Computed values

Li4Ge2S5O (Cm)
functional: SevenNet-l3i5+D3(BJ) (machine-learned potential)
remark: doubtful: it includes the strain energy of another functional's geometry
formation energy per atom: -1.09 eV/atom

Zr2TaSe5Te (Cm, No. 8), freestanding sheet, 1 ML
functional: MACE-MPA-0 (machine-learned potential)
remark: doubtful: it includes the strain energy of another functional's geometry
formation energy per atom: -1.06 eV/atom